Task: estimate the rev-vdW-DF2 result for CH3N(CH3)CH2CHN(CH2)CH3/NiSi2(111) (Si-terminated) (remark: this method missed its lab check).
Answer: formation energy (against CH4(g), NH3(g) and H2(g)) 5.24 eV

Task: estimate the HISS result for the F_O defect in a-In-Ga-Zn-O with a cation ratio of In:Ga:Zn = 1:3:6 (O site whose first shell was Zn at 1.97, 1.97, 1.98 and 2.07 Å, electron chemical potential at the CBM, atomic chemical potentials set by ½F2 and ½O2) (remark: a learned potential made the glass; not checked against measurements; one site in one model).
Answer: formation energy (charge +1) -0.34 eV

Task: estimate the RPBE//rev-vdW-DF2 result for adsorbed Mo(NH2)(HF)F on β-phase Mo2N(001) with a mixed Mo–N termination (remark: the same calculation in rev-vdW-DF2 missed its lab check).
Answer: formation energy (against Mo(s), HF(g), NH3(g) and H2(g)) -1.07 eV

Q: What does RPBE//rev-vdW-DF2 give for COOH(ads) on O-precovered Ru(0001) with an O areal density of 11.8 × 10^14 cm⁻² (A = 1.02 nm²) (remark: the same calculation in rev-vdW-DF2 missed its lab check on clean surfaces)?
A: The formation energy (against H2O(g), CH4(g) and H2(g)) is 2.86 eV and the change in adsorption energy from the clean surface (positive if weaker) is 0.98 eV.

Task: estimate the DD-PBE0 result for an H at an O vacancy site in amorphous In Zn oxide with In and Zn in the atomic ratio 5:1 (mean over sites, Fermi level at the conduction band minimum, against ½O2 and ½H2) (remark: a learned potential made the glass; not checked against measurements; some of its traps are shallow in r2SCAN, and may ionise in a larger cell).
Answer: formation energy (charge -1) 4.37 eV

Task: estimate the hybrid DFT (HSE06) result for V_O defect in the interface region of a-Al2O3 on a-SiO2 (distance to interface 2 = 0.1 Å, in a-SiO2, neighbors 1 × Al, 1 × Si, EF − E_VBM(a-Al2O3) = 0, μ from the O2 molecule) (remark: one site in one model; includes a wider rearrangement of the stack; not checked against measurements).
Answer: formation energy (charge +1) 3.85 eV

Q: What does DFT (r2SCAN) give for F interstitial in amorphous Ga-Zn-O (Ga:Zn = 2:1) (fluoride site in the -1 state, F–cation distances 1.98 Å (Zn), 2.21 Å (Ga), 2.24 Å (Ga), EF at the CB edge, vs. ½F2) (remark: a learned potential made the glass; not checked against measurements; one site in one model; includes a lasting rearrangement of the glass)?
A: The formation energy (charge -1) is -3.45 eV.

Q: What does HISS give for a Se vacancy near the interface of amorphous HfO2 on monolayer WSe2 (1.6 Å into the monolayer WSe2 from interface 2, at a site bonded to 3 W, Fermi level at the VBM of monolayer WSe2, against trigonal Se) (remark: one site in one model; not checked against measurements)?
A: The formation energy (charge 0) is 3.11 eV, the formation energy (charge -1) is 4.26 eV and the formation energy (charge -2) is 6.05 eV.

Task: estimate the HSE06 (relaxed in HSE06) result for one F atom replacing one O atom in a-InGaZnO4 at a reduced density of 5.53 g/cm³ (O site, d(O–Zn) = 1.84, 1.87 Å and d(O–In) = 2.11 Å in the pristine structure, EF = E_CBM, chemical potentials from ½F2 and ½O2) (remark: a learned potential made the glass; not checked against measurements; one site in one model; may include the glass's own relaxation; the ion has left its site, so it's more like an interstitial near a neutral vacancy; the glass itself moved as HSE06 relaxed it).
Answer: formation energy (charge -1) -0.06 eV

Task: estimate the optB88-vdW//rev-vdW-DF2 result for Rh(C2H4)2Cp adsorbed on Rh(111) precovered with 5.1 O per nm² (A = 1.57 nm²) (remark: the same calculation in rev-vdW-DF2 missed its lab check on clean surfaces).
Answer: formation energy (against Rh(C2H4)2Cp(g)) -1.49 eV and change in adsorption energy from the clean surface (positive if weaker) -0.11 eV

Q: What does DD-PBE0 give for an interstitial H2 molecule in amorphous In-Ga-Zn oxide (In:Ga:Zn = 2:2:1) (averaged over sites adjacent to voids, EF at the CBM, relative to H2 gas) (remark: a learned potential made the glass; not checked against measurements)?
A: The formation energy (charge 0, where H2 stays whole) is 0.19 eV.

Q: What does HISS give for N on O's site in amorphous Ga-Zn oxide (Ga:Zn = 5:1) (at an O site originally bonded to Ga at 1.83 Å, Ga at 1.84 Å, Ga at 1.92 Å, Fermi level at the conduction band minimum, against ½N2 and ½O2) (remark: a learned potential made the glass; not checked against measurements, and a related check on crystals missed; one site in one model)?
A: The formation energy (charge +1) is 7.46 eV and the formation energy (charge -1) is 2.45 eV.

Q: What does HSE06 (relaxed in HSE06) give for F occupying the oxygen site in a-Ga2O3 (mean over sites, Fermi level at the conduction band minimum, against ½F2 and ½O2) (remark: a learned potential made the glass; not checked against measurements)?
A: The formation energy (charge +1) is 0.47 eV and the formation energy (charge -1) is 0.36 eV.

Task: estimate the rev-vdW-DF2 result for NH2NH adsorbed on the (111) face of iridium after preadsorption of 1.9 C5H4CH3 groups per nm² (A = 1.61 nm²) (remark: this method missed its lab check on clean surfaces).
Answer: formation energy (against NH3(g) and H2(g)) 0.87 eV

Q: What does RPBE//rev-vdW-DF2 give for Mo((CH3)3CN)(N(CH3)2)2 adsorbed on Mo(110) (remark: the same calculation in rev-vdW-DF2 missed its lab check)?
A: The formation energy (against Mo(s), CH4(g), NH3(g) and H2(g)) is 7.73 eV.

Q: What does rev-vdW-DF2 give for SiI2CH2CHCH2 adsorbed on NiSi(111) exposing both Ni and Si atoms (remark: this method missed its lab check)?
A: The formation energy (against CH4(g), SiH4(g), HI(g) and H2(g)) is -1.21 eV.

Q: What does rev-vdW-DF2 give for Cu(111) with adsorbed Zn(C2H5) (remark: this method missed its lab check)?
A: The formation energy (against Zn(s), CH4(g) and H2(g)) is 1.05 eV.

Task: estimate the rev-vdW-DF2 result for CH3CH2CH2 adsorbed on Ru/Si-terminated CsCl-type RuSi(110) (remark: this method missed its lab check).
Answer: formation energy (against CH4(g) and H2(g)) 1.73 eV

Task: estimate the RPBE//rev-vdW-DF2 result for adsorbed CH3CH2CH2CH2 on the Si termination of C49-TiSi2(021) (indexed with a < c < b) (remark: the same calculation in rev-vdW-DF2 missed its lab check).
Answer: formation energy (against CH4(g) and H2(g)) 2.83 eV

Q: What does r2SCAN+rVV10//rev-vdW-DF2 give for Al(Me-AMD)(CH3) adsorbed on Al/Ir-terminated IrAl(110) (Me-amd: N,N'-dimethylacetamidinate) (remark: the same calculation in rev-vdW-DF2 missed its lab check)?
A: The formation energy (against Al(s), CH4(g), NH3(g) and H2(g)) is 2.21 eV.

Q: What does RPBE//rev-vdW-DF2 give for HfN adsorbed on Hf/N-terminated HfN(100) (remark: the same calculation in rev-vdW-DF2 missed its lab check; the program warned about an electronic state)?
A: The formation energy (against Hf(s), NH3(g) and H2(g)) is 0.78 eV.

Task: estimate the rev-vdW-DF2 result for Ni(111) with adsorbed CH3CH(CH3)NCH (remark: this method missed its lab check).
Answer: formation energy (against CH4(g), NH3(g) and H2(g)) 2.76 eV

Task: estimate the r2SCAN+rVV10//rev-vdW-DF2 result for RuHCl(CO)3/RuAl(100) (Al-terminated) (remark: the same calculation in rev-vdW-DF2 missed its lab check; some starts fell apart, so it may be short-lived).
Answer: formation energy (against Ru(s), CH4(g), H2O(g), HCl(g) and H2(g)) 3.34 eV

Q: What does r2SCAN+rVV10//rev-vdW-DF2 give for AlClF/Al3Ti(110) (Al-terminated) (remark: the same calculation in rev-vdW-DF2 missed its lab check)?
A: The formation energy (against Al(s), HCl(g), HF(g) and H2(g)) is -3.86 eV.

Task: estimate the r2SCAN+rVV10//rev-vdW-DF2 result for Sc(cyclo[CCHCHCHCH]) adsorbed on Sc/Si-terminated ScSi(010) (axes c < a < b) (remark: the same calculation in rev-vdW-DF2 missed its lab check; the program warned about an electronic state).
Answer: formation energy (against Sc(s), CH4(g) and H2(g)) 5.30 eV

Task: estimate the rev-vdW-DF2 result for W((CH3)3CN)2(CH3NCH2)(N(CH3)2) adsorbed on Si-terminated tetragonal WSi2(112) (remark: this method missed its lab check).
Answer: formation energy (against W(s), CH4(g), NH3(g) and H2(g)) 7.50 eV

Q: What does RPBE//rev-vdW-DF2 give for chain-C6 adsorbed on Si-terminated Mo3Si(110) (chain-C6: a chain of bare carbon atoms) (remark: the same calculation in rev-vdW-DF2 missed its lab check)?
A: The formation energy (against CH4(g) and H2(g)) is 12.36 eV.

Q: What does DFT (r2SCAN) give for the F_O defect in a-In-Ga-Zn-O with a cation ratio of In:Ga:Zn = 10:1:1 (where the host O had bonds of 1.87 Å to Ga and 2.19 and 2.31 Å to In, Fermi level at the bottom of the conduction band, with respect to 1/2 F2 and 1/2 O2) (remark: a learned potential made the glass; not checked against measurements; one site in one model; in a larger cell the conduction band may take its electrons; includes a lasting rearrangement of the glass)?
A: The formation energy (charge -1) is 1.59 eV.

Task: estimate the RPBE//rev-vdW-DF2 result for SiHCl adsorbed on CoSi2(110) exposing both Co and Si atoms (remark: the same calculation in rev-vdW-DF2 missed its lab check).
Answer: formation energy (against SiH4(g), HCl(g) and H2(g)) -1.01 eV

Task: estimate the hybrid DFT (HSE06) result for a peroxo defect of charge +2 arising from hole self-trapping in noncrystalline In-Zn oxide (In:Zn molar ratio 1:5) (residing within a few Å of oxygen at the upper edge of the valence band, initially bound to zinc at 1.89, 1.91 and 1.93 Å, EF at the bottom of the conduction band, relative to the film without defects) (remark: a learned potential made the glass; not checked against measurements, and a related check on crystals missed; one site in one model).
Answer: formation energy (charge +2) 3.27 eV

Task: estimate the DD-PBE0 result for the F_O defect in a-In-Ga-Zn-O with a cation ratio of In:Ga:Zn = 3:1:2 (O site, d(O–Zn) = 1.93, 1.94 Å and d(O–In) = 2.05 Å in the pristine structure, EF = E_CBM, chemical potentials from ½F2 and ½O2) (remark: a learned potential made the glass; not checked against measurements; one site in one model).
Answer: formation energy (charge +1) -0.72 eV and formation energy (charge -1) 0.52 eV

Q: What does RPBE//rev-vdW-DF2 give for CH3CH(C)CH3 adsorbed on Al/Co-terminated CoAl(110) (remark: the same calculation in rev-vdW-DF2 missed its lab check)?
A: The formation energy (against CH4(g) and H2(g)) is 3.45 eV.